First-principles data

Q: What does PBEsol give for a 4-atom Re cluster on Si(111), with one CH3 on each top Si atom (lowest form found, unreacted with the surface) (remark: the same calculation in r2SCAN+rVV10 missed its lab check; may include a change of the surface itself)?
A: The formation energy per atom with respect to bulk metal is 4.72 eV and the cohesive energy per atom of the adsorbed cluster, including its bonding to the surface, vs. free atoms (positive = bound) is 4.07 eV.

Q: What does r2SCAN give for a pair of substitutional copper (replacing ruthenium) and interstitial hydrogen atoms in ruthenium metal (Ru) [#194] (supercell of 96 sites, pair distance 3.28 Å, 3 shared host neighbours, H with 6 neighbouring Ru)?
A: The nearest H–Ru separation is 1.92 angstrom.